First-principles data

## Cr2CuSrO8 (space group P-1)
r²SCAN+U results
absolute value of the nuclear quadrupole coupling constant of copper: 106 MHz
highest Cu NQR frequency: 53.1 MHz
electric field gradient Vzz at Cr: 2.76 ×10²¹ V/m²
quadrupole asymmetry parameter for chromium: 0.76
absolute value of the nuclear quadrupole coupling constant of chromium: 10.0 MHz
highest Cr NQR frequency: 5.47 MHz